DFT results

## wurtz-stannite Cu₂CdSiSe₄
AMSET without the carriers' screening of phonons (r2SCAN's bands fitted to HSE06's, with spin-orbit coupling) results
Fröhlich scattering fraction for electrons in the impurity-free crystal at 600 K: 94 %
best-to-worst-axis S²σ ratio at 600 K from AMSET, at the electron concentration that maximizes the best-axis S²σ: 1.3
maximum n-type power factor along the best axis at 600 K (AMSET): 6.9 μW/(cm K²)
n-type electrical conductivity from AMSET at a carrier density of 10¹⁹ cm⁻³ and T = 600 K: 225 S/cm
electron mobility at n = 10¹⁹ cm⁻³ and 600 K (AMSET): 141 cm²/Vs

## cubic Al2 C1 V3 in P4₁32, #213
r²SCAN results
cell volume per atom: 12 Å³ per atom